| compound | symmetry | theory | nearest neighbours (Hg–Hg) [Å] | nearest neighbours (Hg–Te) [Å] | nearest neighbours (Rb–Hg) [Å] |
|---|---|---|---|---|---|
| orthorhombic RbHgTe | No. 44 | r2SCAN+rVV10 | 2.80 | 3.02 | 3.49 |